| formula | system | theory | remark | result |
|---|---|---|---|---|
| an extra O atom in amorphous Ru70Ta30 | mean over cells, without zero-point energy | PBEsol on rescaled r²SCAN geometries | not checked against measurements; for H in metallic glasses such barriers are mostly above the measured ones; a learned potential made the glass | per-atom permeation barrier with respect to gaseous triplet O₂ -0.80 eV |
| an extra F atom in amorphous Ta36Si14N50 | in one cell, at the highest saddle of the easiest endless path, with nearby atoms Si 2.05, Ta 2.23, Ta 2.23, N 2.27, Ta 2.57 Å away, without zero-point energy | PBEsol on rescaled r²SCAN geometries | not checked against measurements; a cell of the glass isn't fully settled; for H in metallic glasses such barriers are mostly above the measured ones; a learned potential made the glass | per-atom permeation barrier relative to gaseous F₂ -1.35 eV; Ea,diff 2.20 eV |
| additional C atom in a-Ta₂N | in one cell, at the highest saddle of the easiest endless path, with nearby atoms Ta 1.99, Ta 2.12, Ta 2.21, Ta 2.30, Ta 2.31 Å away, without zero-point energy | DFT (r2SCAN) | not checked against measurements; for H in metallic glasses such barriers are mostly above the measured ones; a learned potential made the glass | activation energy of permeation (per atom, from diamond) 1.23 eV; Ea,diff 2.32 eV |
| additional C atom in a-Ti₄₂Si₈N₅₀ | one simulation box, energy maximum along the lowest-barrier percolating route, surrounded by Ti at 1.99, 2.01 and 2.13 Å, before zero-point correction | DFT (r2SCAN) | not checked against measurements; for H in metallic glasses such barriers are mostly above the measured ones; a learned potential made the glass | activation energy of permeation (per atom, from diamond) 2.65 eV; Ea,diff 3.88 eV |
| additional N atom in a-WSi₂ | in one cell, at the highest saddle of the easiest endless path, with nearby atoms Si 1.75, Si 1.77, W 1.98 Å away, without zero-point energy | DFT (r2SCAN) | not checked against measurements; for H in metallic glasses such barriers are mostly above the measured ones; a learned potential made the glass | per-atom permeation barrier relative to gaseous N₂ 1.53 eV; Ea,diff 2.45 eV |
| additional O atom in a-Ta₇₅Si₂₅ | one simulation box, energy maximum along the lowest-barrier percolating route, surrounded by Ta at 1.95, 2.00 and 2.07 Å, before zero-point correction | DFT (r2SCAN) | not checked against measurements; for H in metallic glasses such barriers are mostly above the measured ones; a learned potential made the glass | per-atom permeation barrier with respect to gaseous triplet O₂ -2.01 eV |
| additional Cl atom in a-Ti₃₇Al₂₇C₃₆ | avg. over cells, w/o ZPE | DFT (r2SCAN) | not checked against measurements; for H in metallic glasses such barriers are mostly above the measured ones; a learned potential made the glass | per-atom permeation barrier relative to gaseous Cl₂ 1.74 eV |
| an extra O atom in amorphous Ta36Si14N50 | in one cell, at the highest saddle of the easiest endless path, with nearby atoms Si 1.67, Ta 2.02, Ta 2.08 Å away, without zero-point energy | PBEsol on rescaled r²SCAN geometries | not checked against measurements; one hop may have a higher saddle; the chain of hops may not join up in DFT; for H in metallic glasses such barriers are mostly above the measured ones; a learned potential made the glass | per-atom permeation barrier with respect to gaseous triplet O₂ -1.59 eV; Ea,diff 2.36 eV |
| additional C atom in a-W₂N | avg. over cells, w/o ZPE | PBEsol on rescaled r²SCAN geometries | not checked against measurements; for H in metallic glasses such barriers are mostly above the measured ones; a learned potential made the glass | activation energy of permeation (per atom, from diamond) 1.97 eV |
| additional F atom in a-Mo₂C | in one cell, at the highest saddle of the easiest endless path, with nearby atoms Mo 2.04, Mo 2.06, Mo 2.24, Mo 2.36, Mo 2.49 Å away, without zero-point energy | PBEsol on rescaled r²SCAN geometries | not checked against measurements; an unconverged hop may be higher; for H in metallic glasses such barriers are mostly above the measured ones; a learned potential made the glass | per-atom permeation barrier relative to gaseous F₂ 0.74 eV |
| additional Cl atom in a-Ti₄₂Si₈N₅₀ | in one cell, at the highest saddle of the easiest endless path, with nearby atoms Ti 2.24, Ti 2.37, Si 2.44, Ti 2.47, N 2.57 Å away, without zero-point energy | DFT (r2SCAN) | not checked against measurements; for H in metallic glasses such barriers are mostly above the measured ones; a learned potential made the glass | per-atom permeation barrier relative to gaseous Cl₂ 2.20 eV |
| additional O atom in a-Mo₂C | in one cell, at the highest saddle of the easiest endless path, with nearby atoms Mo 1.96, Mo 1.99, Mo 2.16, C 2.24, Mo 2.40 Å away, without zero-point energy | RPBE on rescaled r²SCAN geometries | not checked against measurements; for H in metallic glasses such barriers are mostly above the measured ones; a learned potential made the glass | per-atom permeation barrier with respect to gaseous triplet O₂ 0.56 eV; Ea,diff 2.38 eV |
| additional F atom in a-Ta₂N | in one cell, at the highest saddle of the easiest endless path, with nearby atoms Ta 2.03, Ta 2.08, Ta 2.27, N 2.31 Å away, without zero-point energy | PBEsol on rescaled r²SCAN geometries | not checked against measurements; a cell of the glass isn't fully settled; for H in metallic glasses such barriers are mostly above the measured ones; a learned potential made the glass | per-atom permeation barrier relative to gaseous F₂ -0.81 eV |
| additional B atom in a-MoN | avg. over cells, w/o ZPE | DFT (r2SCAN) | not checked against measurements; the chain of hops may not join up in DFT; for H in metallic glasses such barriers are mostly above the measured ones; a learned potential made the glass | activation energy of permeation (per atom, from α-rhombohedral B) 1.98 eV; Ea,diff 2.72 eV |
| additional C atom in a-TiSi | in one cell, at the highest saddle of the easiest endless path, with nearby atoms Si 1.87, Si 1.93, Ti 2.01, Ti 2.05, Ti 2.39 Å away, without zero-point energy | DFT (r2SCAN) | not checked against measurements; for H in metallic glasses such barriers are mostly above the measured ones; a learned potential made the glass | activation energy of permeation (per atom, from diamond) 1.40 eV; Ea,diff 2.32 eV |
| additional H atom in a-W₂N | one simulation box, energy maximum along the lowest-barrier percolating route, surrounded by W at 1.77, 1.83 and 1.86 Å, before zero-point correction | DFT (r2SCAN) | not checked against measurements; for H in metallic glasses such barriers are mostly above the measured ones; a learned potential made the glass | per-atom permeation barrier relative to gaseous H₂ 1.06 eV |
| an extra H atom in amorphous Ta4N5 | mean over cells, without zero-point energy | DFT (r2SCAN) | not checked against measurements; for H in metallic glasses such barriers are mostly above the measured ones; a learned potential made the glass | per-atom permeation barrier relative to gaseous H₂ 1.49 eV; Ea,diff 1.84 eV |
| additional F atom in a-Ti₃₅Al₁₅N₅₀ | in one cell, at the highest saddle of the easiest endless path, with nearby atoms Al 1.82, Ti 2.06, Ti 2.26, Ti 2.30, Ti 2.49, Ti 2.60 Å away, without zero-point energy | PBEsol on rescaled r²SCAN geometries | not checked against measurements; for H in metallic glasses such barriers are mostly above the measured ones; a learned potential made the glass | per-atom permeation barrier relative to gaseous F₂ -1.79 eV; Ea,diff 2.87 eV |
| additional O atom in a-Ti₃₇Al₂₇C₃₆ | in one cell, at the highest saddle of the easiest endless path, with nearby atoms Al 1.77, Al 1.78, Ti 2.12 Å away, without zero-point energy | PBEsol on rescaled r²SCAN geometries | not checked against measurements; for H in metallic glasses such barriers are mostly above the measured ones; a learned potential made the glass | per-atom permeation barrier with respect to gaseous triplet O₂ -2.87 eV; Ea,diff 1.26 eV |
| an extra O atom in amorphous TaC | in one cell, at the highest saddle of the easiest endless path, with nearby atoms Ta 1.95, Ta 1.96, Ta 1.99 Å away, without zero-point energy | DFT (r2SCAN) | not checked against measurements; for H in metallic glasses such barriers are mostly above the measured ones; a learned potential made the glass | per-atom permeation barrier with respect to gaseous triplet O₂ -0.09 eV |
| an extra F atom in amorphous Ti35Si22N43 | in one cell, at the highest saddle of the easiest endless path, with nearby atoms Si 1.76, Ti 2.27, Ti 2.50, Ti 2.73 Å away, without zero-point energy | PBEsol on rescaled r²SCAN geometries | not checked against measurements; for H in metallic glasses such barriers are mostly above the measured ones; a learned potential made the glass | per-atom permeation barrier relative to gaseous F₂ -1.51 eV; Ea,diff 2.50 eV |
| additional O atom in a-Ir₄₅Ta₅₅ | in one cell, at the highest saddle of the easiest endless path, with nearby atoms Ta 1.98, Ir 2.00, Ta 2.07, Ta 2.41 Å away, without zero-point energy | PBEsol on rescaled r²SCAN geometries | not checked against measurements; for H in metallic glasses such barriers are mostly above the measured ones; a learned potential made the glass | per-atom permeation barrier with respect to gaseous triplet O₂ -1.63 eV; Ea,diff 1.58 eV |
| additional O atom in a-Ta₅₀Si₂₀N₃₀ | in one cell, at the highest saddle of the easiest endless path, with nearby atoms Si 1.75, Ta 2.05, Ta 2.19, Ta 2.21 Å away, without zero-point energy | DFT (r2SCAN) | not checked against measurements; for H in metallic glasses such barriers are mostly above the measured ones; a learned potential made the glass | per-atom permeation barrier with respect to gaseous triplet O₂ -1.13 eV; Ea,diff 2.51 eV |
| additional F atom in a-Ta₄N₅ | in one cell, at the highest saddle of the easiest endless path, with nearby atoms Ta 2.00, Ta 2.15, N 2.16, N 2.21 Å away, without zero-point energy | RPBE on rescaled r²SCAN geometries | not checked against measurements; for H in metallic glasses such barriers are mostly above the measured ones; a learned potential made the glass | per-atom permeation barrier relative to gaseous F₂ -0.74 eV; Ea,diff 2.76 eV |
| additional F atom in a-WN | in one cell, at the highest saddle of the easiest endless path, with nearby atoms W 1.94, N 2.13, W 2.35 Å away, without zero-point energy | PBEsol on rescaled r²SCAN geometries | not checked against measurements; for H in metallic glasses such barriers are mostly above the measured ones; a learned potential made the glass | per-atom permeation barrier relative to gaseous F₂ 0.19 eV; Ea,diff 2.78 eV |
| additional O atom in a-Ti₄₂Si₈N₅₀ | in one cell, at the highest saddle of the easiest endless path, with nearby atoms Ti 1.88, Ti 2.02, Si 2.25 Å away, without zero-point energy | PBEsol on rescaled r²SCAN geometries | not checked against measurements; for H in metallic glasses such barriers are mostly above the measured ones; a learned potential made the glass | per-atom permeation barrier with respect to gaseous triplet O₂ -1.91 eV; Ea,diff 2.65 eV |
| additional H atom in a-Ir₄₅Ta₅₅ | in one cell, at the highest saddle of the easiest endless path, with nearby atoms Ir 1.68, Ta 1.88, Ta 1.91 Å away, without zero-point energy | PBEsol on rescaled r²SCAN geometries | the same calculation in r2SCAN missed its lab check on diffusion barriers; for H in metallic glasses such barriers are mostly above the measured ones; a learned potential made the glass | per-atom permeation barrier relative to gaseous H₂ 0.38 eV; Ea,diff 1.04 eV |
| additional H atom in a-WSi₂ | in one cell, at the highest saddle of the easiest endless path, with nearby atoms Si 1.74, W 1.81, W 2.24 Å away, without zero-point energy | DFT (r2SCAN) | not checked against measurements; for H in metallic glasses such barriers are mostly above the measured ones; a learned potential made the glass | per-atom permeation barrier relative to gaseous H₂ 1.14 eV; Ea,diff 1.11 eV |
| additional N atom in a-Ti₄₂Si₈N₅₀ | in one cell, at the highest saddle of the easiest endless path, with nearby atoms Ti 1.94, Si 2.01, Ti 2.06 Å away, without zero-point energy | PBEsol on rescaled r²SCAN geometries | not checked against measurements; exchange with the host's own atoms wasn't searched, and may be easier; for H in metallic glasses such barriers are mostly above the measured ones; a learned potential made the glass | per-atom permeation barrier relative to gaseous N₂ 0.40 eV; Ea,diff 2.78 eV |
| additional H atom in a-TiN | avg. over cells, w/o ZPE | PBEsol on rescaled r²SCAN geometries | not checked against measurements; for H in metallic glasses such barriers are mostly above the measured ones; a learned potential made the glass | per-atom permeation barrier relative to gaseous H₂ 1.01 eV; Ea,diff 1.77 eV |
| additional Cl atom in a-Ru₅₀Ta₅₀ | in one cell, at the highest saddle of the easiest endless path, with nearby atoms Ta 2.32, Ta 2.33, Ru 2.48, Ta 2.48, Ru 2.59, Ta 2.71 Å away, without zero-point energy | PBEsol on rescaled r²SCAN geometries | not checked against measurements; for H in metallic glasses such barriers are mostly above the measured ones; a learned potential made the glass | per-atom permeation barrier relative to gaseous Cl₂ 2.70 eV; Ea,diff 2.08 eV |
| an extra O atom in amorphous Ta4N5 | mean over cells, without zero-point energy | PBEsol on rescaled r²SCAN geometries | not checked against measurements; a lower path may have been missed; for H in metallic glasses such barriers are mostly above the measured ones; a learned potential made the glass | per-atom permeation barrier with respect to gaseous triplet O₂ -0.87 eV |